Simulation summary

Q: What does transition-state theory on rev-vdW-DF2//r²SCAN+rVV10 (no better than guessing on published processes) give for the initial uptake of tricarbonyl(trimethylenemethane)ruthenium after the inhibitor 3-hexyne (100 Pa; a full layer wherever it stays) on bare Ru(0001) versus amorphous TiO2 with 4.1 OH per nm² (precursor at 10 Pa) (remark: this method missed its lab check on sticking probabilities; first steps on ideal surfaces, not a film's selectivity; one patch of a glass that a learned potential made; the limits are for a further step that takes 1 s or no time; this approach missed its lab check on selectivity; uptake on Ru(0001) is rough; uptake on TiO2 is rough)?
A: The lower bound on log10(r_uptake on Ru(0001) / r_uptake on TiO₂) at 350 °C is -10.5 and the upper limit of log10 of the uptake rate on Ru(0001) over that on TiO₂ at 350 °C is -8.0.